Computed values

- Fr<sub>3</sub>HF<sub>2</sub> in P-3m1, trigonal: HSE06 hybrid DFT crystallographic density D<sub>x</sub> 6.243 g/cm3, mean nearest-neighbour (NN) spacing 3.138 angstrom, unit-cell parameter a 4.457 angstrom, c 10.95 angstrom, mean bond length between the F site and its 6 nearest neighbours 3.123 angstrom